Calculated properties

amorphous InGaZnO4, In atom (bonded to 6 O at 2.12 to 2.35 Å), defect-free, quenched sample 7 by r2SCAN (remark: such values missed their lab check, which had only other elements; a learned potential made the glass) → ¹¹⁵In nuclear quadrupole coupling constant (C_Q) 204 MHz, η (EFG) 0.68